We ran r2SCAN + T-matrix and Boltzmann transport on fluorine in an interstitial position (Fᵢ) in AlAs (charge -1, no free-carrier scattering, 1e20 defects/cm³) (remark: this method missed its lab check on dopants that give free carriers; the defect's scattering is probably a little low) and found that its lattice contribution to thermal conductivity at 300 K including boundary scattering with L_b = 20 nm is 7.17 W/(m K), its lattice contribution to thermal conductivity at 300 K including boundary scattering with L_b = 100 nm is 15.4 W/(m K) and its lattice contribution to thermal conductivity at 300 K including boundary scattering with L_b = 1000 nm is 29.6 W/(m K).